{"compound": "aq. reaction producing SiH3(NH2) + SiF(OH)(NH2)2 from HF + Si(OH)(NH2)2(NHSiH3)", "system": "undissociated molecules at 1 mol/L in pure water, no explicit solvent", "method": "DLPNO-CCSD(T)/CBS//B3LYP-D4 plus ωB97M-V/SMD solvation", "remark": "checked against only a few measurements; the continuum hydrates HF too weakly", "Gibbs energy of reaction at 25 °C [kJ/mol]": -80.7}
{"compound": "aq. reaction producing PH2Br + GaBr(OH)2(H2O) from Br2 + Ga(OH)2(PH2)(H2O)", "system": "undissociated molecules at 1 mol/L in pure water, no explicit solvent", "method": "ωB97M-V/C-PCM//B3LYP-D4", "remark": "checked against only a few measurements", "Gibbs energy of reaction at 25 °C [kJ/mol]": -205.3}
{"compound": "the aqueous reaction NH3 + GeH2(GeH3)2 → GeH4 + GeH2(NH2)(GeH3)", "system": "undissociated molecules at 1 mol/L in pure water, no explicit solvent", "method": "DLPNO-CCSD(T)/CBS//B3LYP-D4 plus ωB97M-V/SMD solvation", "remark": "checked against only a few measurements", "Gibbs energy of reaction at 25 °C [kJ/mol]": 40.4}
{"compound": "the aqueous reaction H2O2 + Zn(OH)(OSn(OH)3)(H2O)2 → Sn(OH)3(OOH) + Zn(OH)2(H2O)2", "system": "undissociated molecules at 1 mol/L in pure water, no explicit solvent", "method": "LC-ωPBE-D3(BJ)/SMD//B3LYP-D4", "remark": "checked against only a few measurements", "Gibbs energy of reaction at 25 °C [kJ/mol]": 20.9}
{"compound": "aq. reaction producing AsH3 + Ga(OH)3(H2O) from H2O + Ga(OH)2(AsH2)(H2O)", "system": "undissociated molecules at 1 mol/L in pure water, no explicit solvent", "method": "ωB97M-V/C-PCM//B3LYP-D4", "remark": "checked against only a few measurements", "Gibbs energy of reaction at 25 °C [kJ/mol]": -4.3}
{"compound": "aqueous transformation of the reactants H2O2 and Zn(OH)(OSn(OH)3)(H2O)2 into the products Zn(OH)(OOH)(H2O)2 and Sn(OH)4", "system": "undissociated molecules at 1 mol/L in pure water, no explicit solvent", "method": "r²SCAN-D4/SMD//B3LYP-D4", "remark": "checked against only a few measurements", "Gibbs energy of reaction at 25 °C [kJ/mol]": 4.3}
{"compound": "formation of P(O)(OH)2(OGe(OH)2(GeH3)) and GeH4 from H3PO4 and Ge(OH)2(GeH3)2 in water", "system": "undissociated molecules at 1 mol/L in pure water, no explicit solvent", "method": "LC-ωPBE-D3(BJ)/SMD//B3LYP-D4", "remark": "checked against only a few measurements", "Gibbs energy of reaction at 25 °C [kJ/mol]": -31.3}
{"compound": "aqueous exchange reaction with reactants H3PO4 + Ti(OH)3(OTi(OH)3) and products Ti(OH)3(OP(O)(OH)2) + Ti(OH)4", "system": "undissociated molecules at 1 mol/L in pure water, no explicit solvent", "method": "r²SCAN-D4/SMD//B3LYP-D4", "remark": "checked against only a few measurements", "Gibbs energy of reaction at 25 °C [kJ/mol]": 2.4}
{"compound": "aq. reaction producing GeH3(OH) + GeCl(OH)3 from HCl + Ge(OH)3(OGeH3)", "system": "undissociated molecules at 1 mol/L in pure water, no explicit solvent", "method": "ωB97M-V/C-PCM//B3LYP-D4", "remark": "checked against only a few measurements", "Gibbs energy of reaction at 25 °C [kJ/mol]": -21.4}
{"compound": "the aqueous reaction HF + H16OSi10 (SMILES O[Si]12[SiH2][SiH]3[SiH2][SiH]([SiH2][SiH]([SiH2]3)[SiH2]1)[SiH2]2) → H17FOSi10 (SMILES O[Si]1(F)[SiH2][SiH]2[SiH2][SiH]([SiH3])[SiH2][SiH]([SiH2]2)[SiH2]1)", "system": "undissociated molecules at 1 mol/L in pure water, no explicit solvent", "method": "ωB97M-V/C-PCM//B3LYP-D4", "remark": "checked against only a few measurements", "Gibbs energy of reaction at 25 °C [kJ/mol]": -90.2}
{"compound": "solution-phase reaction H3PO4 + Si(OH)(OSiH3)3 → H2O + Si(OSiH3)3(OP(O)(OH)2) with water as the solvent", "system": "undissociated molecules at 1 mol/L in pure water, no explicit solvent", "method": "ωB97M-V/C-PCM//B3LYP-D4", "remark": "checked against only a few measurements", "Gibbs energy of reaction at 25 °C [kJ/mol]": 10.8}
{"compound": "formation of P(O)(OH)2(OInCl2(H2O)) and SbH3 from H3PO4 and InCl2(SbH2)(H2O) in water", "system": "undissociated molecules at 1 mol/L in pure water, no explicit solvent", "method": "ωB97M-V/SMD//B3LYP-D4", "remark": "checked against only a few measurements", "Gibbs energy of reaction at 25 °C [kJ/mol]": 25.7, "electronic energy of reaction [kJ/mol]": 23.6}
{"compound": "the aqueous reaction Cl2 + Si(OH)3(SiH3) → SiCl(OH)3 + SiH3Cl", "system": "undissociated molecules at 1 mol/L in pure water, no explicit solvent", "method": "ωB97M-V/C-PCM//B3LYP-D4", "remark": "checked against only a few measurements", "Gibbs energy of reaction at 25 °C [kJ/mol]": -389.5}
{"compound": "the aqueous reaction H15FSi10 (SMILES F[SiH]1[SiH]2[SiH2][SiH]3[SiH2][SiH]([SiH2]2)[SiH2][SiH]1[SiH2]3) + H2O2 → H15FOSi10 (SMILES F[SiH]1O[SiH]2[SiH2][SiH]3[SiH2][SiH]([SiH2]2)[SiH2][SiH]1[SiH2]3) + H2O", "system": "undissociated molecules at 1 mol/L in pure water, no explicit solvent", "method": "r²SCAN-D4/SMD//B3LYP-D4", "remark": "checked against only a few measurements", "Gibbs energy of reaction at 25 °C [kJ/mol]": -489.6}
{"compound": "aq. reaction producing H2O + SiF3(OH) from SiHF3 + H2O2", "system": "undissociated molecules at 1 mol/L in pure water, no explicit solvent", "method": "ωB97M-V/C-PCM//B3LYP-D4", "remark": "checked against only a few measurements", "Gibbs energy of reaction at 25 °C [kJ/mol]": -440.4}
{"compound": "aq. reaction producing HCl + Si(OOH)(SiH3)3 from H2O2 + SiCl(SiH3)3", "system": "undissociated molecules at 1 mol/L in pure water, no explicit solvent", "method": "ωB97M-V/C-PCM//B3LYP-D4", "remark": "checked against only a few measurements", "Gibbs energy of reaction at 25 °C [kJ/mol]": 29.3}
{"compound": "aq. reaction producing SiF(OH)2(SiH3) + SiH4 from HF + Si(OH)2(SiH3)2", "system": "undissociated molecules at 1 mol/L in pure water, no explicit solvent", "method": "ωB97M-V/C-PCM//B3LYP-D4", "remark": "checked against only a few measurements", "Gibbs energy of reaction at 25 °C [kJ/mol]": -165.0}
{"compound": "formation of Si(CH3)3(NH2) and SiF(OH)3 from Si(CH3)3(NHSi(OH)3) and HF in aqueous solution", "system": "undissociated molecules at 1 mol/L in pure water, no explicit solvent", "method": "DLPNO-CCSD(T)/CBS//B3LYP-D4 plus ωB97M-V/SMD solvation", "remark": "checked against only a few measurements; the continuum hydrates HF too weakly", "Gibbs energy of reaction at 25 °C [kJ/mol]": -70.8}
{"compound": "aq. reaction producing SiF(OH)(SiH3)2 + SiH4 from SiF(SiH3)3 + H2O", "system": "undissociated molecules at 1 mol/L in pure water, no explicit solvent", "method": "PBE0-D3(BJ)/SMD//B3LYP-D4", "remark": "checked against only a few measurements", "Gibbs energy of reaction at 25 °C [kJ/mol]": -79.6}
{"compound": "aq. reaction forming TiF(OH)3 plus Ti(OH)4 from HF plus Ti(OH)3(OTi(OH)3)", "system": "undissociated molecules at 1 mol/L in pure water, no explicit solvent", "method": "PBE0-D3(BJ)/SMD//B3LYP-D4", "remark": "checked against only a few measurements; the continuum hydrates HF too weakly", "Gibbs energy of reaction at 25 °C [kJ/mol]": -33.2}
{"compound": "solution-phase reaction SiF2(NHSiH3)2 + H3PO4 → SiH3(NH2) + SiF2(NHSiH3)(OP(O)(OH)2) with water as the solvent", "system": "undissociated molecules at 1 mol/L in pure water, no explicit solvent", "method": "PBE0-D3(BJ)/SMD//B3LYP-D4", "remark": "checked against only a few measurements", "Gibbs energy of reaction at 25 °C [kJ/mol]": -15.4}
{"compound": "aq. reaction producing CH3COOH + GeF(SiH3)2(OSiH3) from CH3C(O)OOH + GeF(SiH3)3", "system": "undissociated molecules at 1 mol/L in pure water, no explicit solvent", "method": "r²SCAN-D4/SMD//B3LYP-D4", "remark": "checked against only a few measurements", "Gibbs energy of reaction at 25 °C [kJ/mol]": -423.4}
{"compound": "the aqueous reaction Si(OH)2(OSiH3)(CH=CH2) + HF → SiF(OH)2(CH=CH2) + SiH3(OH)", "system": "undissociated molecules at 1 mol/L in pure water, no explicit solvent", "method": "LC-ωPBE-D3(BJ)/SMD//B3LYP-D4", "remark": "checked against only a few measurements; the continuum hydrates HF too weakly", "Gibbs energy of reaction at 25 °C [kJ/mol]": -28.5}
{"compound": "the aqueous reaction H2O2 + GeH(OH)2(SiH3) → H2O + GeH(OH)2(OSiH3)", "system": "undissociated molecules at 1 mol/L in pure water, no explicit solvent", "method": "LC-ωPBE-D3(BJ)/SMD//B3LYP-D4", "remark": "checked against only a few measurements", "Gibbs energy of reaction at 25 °C [kJ/mol]": -448.9}